BaLi2Se2 (P-3m1) was studied in PBEsol+D3(BJ), where its hole mass (harmonic mean over directions) equals 0.510 m_e.
Within TM, GaIn2NaI4 (P2/m) is found to have a hole mass (harmonic mean over directions) of 0.236 m_e.
Within DFT (PBEsol), LiCuSc2Te4 (I-42m) is found to have a hole mass (harmonic mean over directions) of 1.226 m_e, a shear modulus (Hill average) of 6.01 GPa, a Young's modulus (Hill average) of 17.07 GPa, an elastic constant C11 of 41.21 GPa and an elastic constant C12 of 33.78 GPa.
Na2Al2P2S (C2/m) was studied in DFT (PBEsol) (remark: doubtful), where its hole mass (harmonic mean over directions) equals 0.460 m_e.
Within r²SCAN+SOC, Ac2SH4 (R-3m) is found to have a hole mass (harmonic mean over directions) of 0.441 m_e.
Within AK13, InHgAgSe3 (Cm) (remark: doubtful) is found to have a hole mass (harmonic mean over directions) of 0.255 m_e.
Within DFT (PBEsol), Na2SCl4IBr (I4) (remark: doubtful) is found to have a hole mass (harmonic mean over directions) of 0.453 m_e.
Within SCAN+rVV10, Na6OSe2 (P-3m1) (remark: doubtful: the cell isn't fully relaxed) is found to have a hole mass (harmonic mean over directions) of 0.764 m_e.
Within DFT (r2SCAN), CdAgPO4 (I-4) is found to have a hole mass (harmonic mean over directions) of 3.457 m_e.
Bi2MgO6 (P-31m) was studied in MS-PBEl (remark: doubtful), where its hole mass (harmonic mean over directions) equals 4.494 m_e.
Within DFT (LDA), Cd4MgTe5 (I-4) is found to have a hole mass (harmonic mean over directions) of 0.181 m_e.
Within DFT (PBEsol), CsRbTe (F-43m) (remark: doubtful) is found to have a hole mass (harmonic mean over directions) of 1.919 m_e.
K2MgH3F (Immm) was studied in LMBJ, where its hole mass (harmonic mean over directions) equals 3.284 m_e.
Within DFT (LDA), MgZn3Ge2O8 (Cm) is found to have a hole mass (harmonic mean over directions) of 1.353 m_e.
Zn3CaMgTe5 (Imm2) was studied in DFT (PBEsol), where its hole mass (harmonic mean over directions) equals 0.684 m_e.
Within DFT (r2SCAN), InNaSeTe (I2_12_12_1) is found to have a hole mass (harmonic mean over directions) of 0.502 m_e, a shear modulus (Hill average) of 7.11 GPa, a Young's modulus (Hill average) of 19.31 GPa, a Poisson's ratio (Hill average) of 0.358 and a longitudinal speed of sound in a polycrystal of 2.760 km/s.
CaSrBa2Te4 (I4/mmm) was studied in DFT (r2SCAN), where its hole mass (harmonic mean over directions) equals 0.397 m_e, its highest zone-centre vibration of the computed cell equals 129.4 cm⁻¹ and its energy of mixing from BaSrTe2 and BaCaTe2 in the P4/mmm structure equals -0.574 meV/atom.
AlYO3 (P21/m) was studied in hybrid DFT (HSE06) (remark: doubtful), where its hole mass (harmonic mean over directions) equals 1.659 m_e.
Cd3MgAs8 (C222) was studied in DFT (r2SCAN), where its hole mass (harmonic mean over directions) equals 0.232 m_e, its shear modulus (Hill average) equals 21.60 GPa, its Young's modulus (Hill average) equals 55.79 GPa, its highest zone-centre vibration of the computed cell equals 280.2 cm⁻¹, its energy of mixing from CdAs2 and MgAs2 in the I4122 structure equals 1.124 meV/atom and its Poisson's ratio (Hill average) equals 0.291.
Al4P3N (P-43m) was studied in AK13, where its hole mass (harmonic mean over directions) equals 0.532 m_e.
Within GAM, CsO2Cl (C2/c) is found to have a hole mass (harmonic mean over directions) of 3.397 m_e.
ScCsSSe (R3m) was studied in DFT (r2SCAN) (remark: doubtful), where its hole mass (harmonic mean over directions) equals 0.565 m_e.
Y4S4TeSe (C2/m) was studied in DFT (PBEsol), where its hole mass (harmonic mean over directions) equals 0.642 m_e, its shear modulus (Hill average) equals 24.61 GPa, its Young's modulus (Hill average) equals 63.73 GPa, its highest zone-centre vibration of the computed cell equals 318.6 cm⁻¹, its energy of mixing from Y2S2Se and Y2S2Te in the Immm structure equals 10.96 meV/atom and its Poisson's ratio (Hill average) equals 0.295.
HfSc2MgO6 (R3) was studied in DFT (r2SCAN) (remark: doubtful: two programs disagree under PBEsol), where its hole mass (harmonic mean over directions) equals 5.620 m_e.
RbMgSbI6 (P312) was studied in DFT (PBEsol) (remark: doubtful), where its hole mass (harmonic mean over directions) equals 3.271 m_e.
Pb2Mg2PAs3 (C2) was studied in DFT (r2SCAN), where its hole mass (harmonic mean over directions) equals 0.104 m_e and its highest zone-centre vibration of the computed cell equals 338.1 cm⁻¹.
CsRbH4P2 (Pm) was studied in r²SCAN+rVV10 (remark: doubtful), where its hole mass (harmonic mean over directions) equals 0.770 m_e.
VNbO5 (P2_1/m) was studied in r²SCAN+D3(BJ) (remark: doubtful), where its hole mass (harmonic mean over directions) equals 2.223 m_e.
Within DFT (PBEsol), MgSi2O5 (Cmcm) (remark: doubtful) is found to have a hole mass (harmonic mean over directions) of 2.653 m_e.
Within DFT (PBEsol), Ag2CuGd3O6 (C2/m) is found to have a hole mass (harmonic mean over directions) of 1.682 m_e, a shear modulus (Hill average) of 28.97 GPa, a Young's modulus (Hill average) of 80.21 GPa, a highest zone-centre vibration of the computed cell of 619.1 cm⁻¹, a largest spin moment on one atom of 6.838 μB and an energy of mixing from GdCuO2 and GdAgO2 in the R-3m structure of 11.11 meV/atom.
Within DFT (PBEsol), VGaO4 (P2/c) (remark: doubtful) is found to have a hole mass (harmonic mean over directions) of 1.028 m_e.
Within DFT (r2SCAN), InZnAgS3 (Cm) (remark: doubtful) is found to have a hole mass (harmonic mean over directions) of 1.078 m_e.